First-principles data

| Formula | System | Method | Remark | Si–C distance for the scissile bond (attacked to departing atom) [Å] | Distance between the attacked Si and the attacking H of the molecule [Å] | Distance between the molecule's attacking and transferred hydrogen atoms [Å] | Distance of the transferred hydrogen atom from the leaving carbon atom [Å] |
|---|---|---|---|---|---|---|---|
| amorphous organosilica (SiCOH) with a quarter of its siloxane linkages replaced by Si-CH2-Si (represented by Si32C16O48H32) | reaction Si-C + H2 → Si-H + H-C of one molecule with one Si-C bond, molecule alongside but not yet reacted, at one 1.86 Å bond between the attacked Si (bonded to 1 O, 3 C) and the leaving C (bonded to 2 H, 2 Si, at 99°, 107° and 132° to the bond), selected for its low transition state | r²SCAN+rVV10 | the glass is a bond-switching model | 1.86 | 3.52 | 0.74 | 2.94 |